Experiment gives Al (Fm-3m) at ambient pressure an electron–phonon coupling constant of 0.39 (empirical value). At the r²SCAN level, cubic Al [Fm-3m] (under 15 GPa) shows an electron-phonon mass enhancement parameter λ of 0.236 and an electron mean free path at 300 K of 49.42 nm.
Measurements on unstrained Pt (Fm-3m) find an electron–phonon coupling constant of 0.6 (empirical, from tunnelling, Tc and specific heat). At the GGA-PBEsol level, cubic Pt [Fm-3m] (-1.6% [110] uniaxial strain) shows an electron-phonon mass enhancement parameter λ of 0.545 and an electron mean free path at 300 K of 6.003 nm.
At the GGA-PBEsol level, fcc Pd (under 5 GPa) shows an electron-phonon mass enhancement parameter λ of 0.329 and an electron mean free path at 300 K of 8.115 nm.
At the r²SCAN level, B2 ScAg shows an electron-phonon mass enhancement parameter λ of 0.378 and an electron mean free path at 300 K of 5.467 nm.